First-principles data

## orthorhombic YbSr2H2Cl2F2 (Cmce)
r²SCAN results
ΔHf: -2.57 eV atom⁻¹

## monoclinic NiSe4 (P21)
r2SCAN+rVV10 results
ΔHf: -0.17 eV atom⁻¹